At the B3LYP-D4/C-PCM with 12 explicit outer waters level, aqueous [Hf(C4H3O6)(OH)3(H2O)]²⁻ (octahedral, singlet, ligand bound by 1 alcohol O and 1 carboxyl O, protonated at alcohol O; ligand, in any protonation state: L-tartrate) shows a mean bond length from Hf to the ligand's alcohol O of 2.074 Å, an average Hf–O(carboxyl) bond length of 2.254 Å, a mean Hf–O(hydroxido) bond length of 2.046 Å, an average Hf–OH₂ bond length of 2.291 Å, a number of H-bonds donated by the solute to the outer waters of 3 and a number of hydrogen bonds accepted from outer-sphere water molecules of 10.